Calculated properties

HSE06 on r2SCAN geometries gives an O atom (bonded to 1 In, 1 Ga and 1 Zn; 2.46 Å from the defect) at an O vacancy holding one H (charge -1; as H on metal; the missing O was bonded to 2 In, 1 Ga and 1 Zn; nearest metals Zn at 1.6 Å, Ga at 2.2 Å, In at 2.4 Å, Ga at 3.1 Å and In at 3.3 Å) in amorphous InGaZnO4 (remark: such values missed their lab check; a learned potential made the glass; metals trap two of the electrons, and in HSE06 such forms are almost never as stable as charge +1) a ¹⁷O quadrupolar coupling constant C_Q of -3.98 MHz.